IrNbGe in Pnma
functional: r2SCAN with spin–orbit coupling
remark: The undoped crystal's own electrons and holes change the coefficient by 10 μV/K or more up to 10²¹ per cm³ at 300 K, up to 10²¹ at 600 K and up to 10²¹ at 900 K, and the second set's often at heavier doping and lower temperature too. Those values, of which some even have their sign reversed, hang on the overlap, and on giving electrons and holes the same relaxation time
thermopower S (undoped, c direction, 300 K): 21 μV K⁻¹
thermopower S (undoped, c direction, 600 K): 21 μV K⁻¹
thermopower S (undoped, c direction, 900 K): 14 μV K⁻¹